DFT results

bare Cu(111) vs. a-Al2O3 (7.2 OH/nm²), initial uptake of isopropoxodimethylaluminium after the inhibitor bis(dimethylamino)dimethylsilane (100 Pa; a layer with a one-molecule gap in each cell wherever it stays), precursor at 10 Pa by transition-state theory on optB88-vdW//r²SCAN+rVV10 (no better than guessing on published processes) (remark: r2SCAN+rVV10 missed its lab check on sticking probabilities; first steps on ideal surfaces, not a film's selectivity; one patch of a glass that a learned potential made; the slab has a lower form; this approach missed its lab check on selectivity) -> orders of magnitude by which uptake on Cu(111) is faster than on Al2O3 at 150 °C -0.1